DFT results

- Mg2BeSiB2C2 (space group No. 156), spin-orbit: if heavy: phonons alone in r2SCAN, at 300 K electron-phonon resistivity ρe-ph at room temperature 54.01 uOhm cm, electron λ_mfp (300 K, r2SCAN, any SOC correction applied) 10.4 nm
- half-Heusler MnNiAs: PBEsol phonon-limited electrical resistivity at room temperature in the lowest-resistivity direction 14.12 uOhm cm, mean spin polarization of the phonon-limited electrical conductivity 100 %, magnitude of the mean spin polarization P of the phonon-limited conductivity 100 %, max. current spin polarization P_max over all directions (e–ph scattering only) 100 %
- Li2BeGeS4 (space group No. 7), temperature: 300: r2SCAN κph ∥ c (300 K, BTE, r2SCAN) 11.99 W/mK
- HgBe5I12 (space group No. 1): r2SCAN ε_elec from r2SCAN 3.50
- NaCuPt2O6 (space group No. 65): r2SCAN+U shear modulus of elasticity 56 GPa, Young's modulus E 150 GPa
- AgZn2InTe4 (space group No. 82): HSE06 calculated direct band gap 1.34 eV
- (110) Ni2BeAl surface (space group No. 225), NSP calculation: r2SCAN E_surf 1.99 J m-2
- NiBeSi (space group No. 216): r2SCAN crystallographic density Dx 4.50 g/cc, ΔE vs. competing phases 157 meV/atom, cohesive energy (E_coh) 4.62 eV/atom, Fermi-level density of states 0.38 per eV per atom
- (0001) 1T-titanium(IV) selenide surface: r2SCAN+D4 electron work function 5.52 eV
- Sc7Si12 (space group No. 175): PBEsol cell volume per atom 16.6 Å3/atom
- (NO)(B2F7) (space group P1): r2SCAN+rVV10 crystallographic density Dx 2.32 g/cc, ΔE vs. competing phases 8 meV/atom, cohesive energy (E_coh) 4.81 eV/atom
- HfCu (space group No. 129): r2SCAN cell volume per atom 16.7 Å3/atom
- CaBe2Ge2-type PrIr2Si2: r2SCAN (remark: 4f moments left out) net spin moment 0.00 μB/atom
- wurtzite BAs (space group P63mc), (21-30) surface: r2SCAN+rVV10 E_surf 1.54 J m-2
- YTiTaO6 (yttrium titanium tantalum oxide) (space group No. 10), (021) surface plane: r2SCAN E_surf 0.89 J m-2
- Na2In3Ge3 (space group No. 185): r2SCAN transport spin polarization (negative if minority spins dominate) 0.00 %, ħω_p (minimum over directions) 2.75 eV, intraband plasma frequency maximised over crystal directions 3.27 eV, product of bulk resistivity and electron mean free path 32.2 10⁻¹⁶ Ω m², ρλ along the best axis 26.9 10⁻¹⁶ Ω m², resistivity–mean free path product along the least favorable axis 35.7 10⁻¹⁶ Ω m²
- ordered Mg0.75Cd0.25Te (space group No. 215): PBEsol, with HSE06's band energies acoustic scattering fraction of the p-type resistivity ρac/ρ (nearest 5%) 15 %, τm (holes) 19 fs, hole mobility μh along the most favorable axis, calculated with full matrix elements 41 cm²/Vs, magnitude of the thermoelectric power α for hole doping of 10¹⁸ cm⁻³ within that model 490 μV/K, HSE06 valence-band density-of-states mass 1.27 m0, p-type weighted mobility μp(md*/m0)^(3/2) 58 cm²/Vs
- LaCu9Zn4 (space group I4/mcm): r2SCAN cell volume per atom 14.1 Å3/atom
- W3Te4Se2 (space group No. 15), temperature: 900, bands: hse06, carriers: electrons, doping: 19: strained cells' stresses (r2SCAN+rVV10) longitudinal modulus M passed to AMSET 84 GPa
- Sr3W2O9 (space group No. 15): r2SCANh calculated VBM–CBM gap 4.17 eV
- TlAu3S2 (space group Ima2), (011) surface: r2SCAN (remark: may be polar) E_surf 0.55 J m-2
- K2V3O8 (space group No. 18): HSE06 formation energy -2.47 eV/atom
- Hf4TiSn3O16 (space group No. 71): HSE06 calculated VBM–CBM gap 3.80 eV
- LiBe2NbO4 (space group No. 194): r2SCAN cell volume per atom 8.3 Å3/atom
- Na4Ca2H (space group No. 164): r2SCAN+rVV10 cell volume per atom 32.5 Å3/atom
- Ti3BeB5 (space group No. 63): r2SCAN crystallographic density Dx 4.30 g/cc, ΔE vs. competing phases 23 meV/atom, cohesive energy (E_coh) 6.37 eV/atom, Fermi-level density of states 0.22 per eV per atom
- Re3H (space group No. 162): r2SCAN shear modulus of elasticity 224 GPa, Young's modulus E 561 GPa
- KSbS2 (space group No. 15): r2SCAN+rVV10 shear modulus of elasticity 9 GPa, Young's modulus E 24 GPa
- (10-11) MgAl3 surface (space group No. 166): r2SCAN electron work function 3.96 eV
- Cd3InGa2As3S3 (space group No. 25), carriers: holes: HSE06 with spin-orbit coupling where it matters, at 300 K HSE06 hole DOS mass 0.78 m0
- K3IrB (space group No. 129): r2SCAN lowest plasma energy ħω_p over all polarisations 1.27 eV, principal plasma energy ratio ħω_p,mid/ħω_p,max 1, fraction of incident solar radiation absorbed by a flat surface 41 %, luminous transmittance in daylight (10 nm film) 82 %, Q_LSP (−ε′/ε″) at 633 nm 0.93, reflectance at 633 nm 50 %
- TlSn2Br5 (space group No. 14): r2SCAN+rVV10 K0 15 GPa